Simulation summary

We ran HSE06 on r2SCAN geometries on an O atom (bonded to 2 In, 1 Ga and 1 Zn at 1.93 to 2.39 Å) in amorphous InGaZnO4 of low density (5.24 g/cm³) (defect-free, quenched sample 1) (remark: such values missed their lab check; a learned potential made the glass) and found that its ¹⁷O quadrupolar coupling constant C_Q is 2.82 MHz.